Computed values

According to AMSET without the carriers' screening of phonons (r2SCAN's bands fitted to HSE06's, with spin-orbit coupling), ε-In2S3 has a share of polar phonons in the pure crystal's scattering of holes at 600 K of 99 %, a ratio of the best axis's peak power factor with holes at 600 K by AMSET to the worst axis's at that doping of 2.0, a peak power factor with holes at 600 K by AMSET along the best axis of 16.3 μW/(cm K²), a conductivity with 10¹⁹ holes per cm³ at 600 K by AMSET of 7 S/cm and a mobility with 10¹⁹ holes per cm³ at 600 K by AMSET of 5 cm²/(V s).
At the r2SCANh level, TiGe2O6 [P42/mnm] shows a volume of 9.6 Å³/atom.
According to r2SCAN+rVV10, Mg5SeS4 [I4/m] has a volume of 18.0 Å³/atom.
At the r2SCAN meta-GGA level, a (2 2 -1)-oriented surface of NbVO5 [#9] (remark: may be polar) shows a surface energy of 0.78 J/m2.
According to r2SCAN+rVV10, for the best-conducting or the mean polarisation, Ti4MoC4N [#166] (remark: above a zero of ε1 at 1.64 eV that is too damped to count) has an energy of the lowest plasmon for the best-conducting or the mean polarisation of 12.66 eV.
According to r2SCAN meta-GGA, La2Ni3Ge [#187] has an energy of formation of -0.50 eV/atom.
According to an independent-particle absorption spectrum (r2SCAN+rVV10, shifted to HSE06's gap), cubic K2Sn2O3 (gap: HSE06, wavelength: 589, thickness: 500) has a calculated height of the onset of absorption above the band gap of 0.05 eV, a refractive index at 589 nm of 2.41 and a birefringence at 589 nm of 0.000.
At the Boltzmann equation in the hybrid HSE06 level, Al4GeO8 [#12] shows a share of the lattice thermal conductivity that is tunnelling between modes at 300 K by the Boltzmann equation in HSE06 of 1.85 %, a ratio of the best direction's lattice thermal conductivity to the worst's at 300 K by the Boltzmann equation in HSE06 of 2.55, a lattice thermal conductivity in its worst direction at 300 K by the Boltzmann equation in HSE06 of 15.95 W/(m K), a mean width of the phonons, as a share of their frequency, at 300 K by the Boltzmann equation in HSE06 of 0.85 % and a mean lattice thermal conductivity in HSE06 at 300 K of 26.5 W/(m K).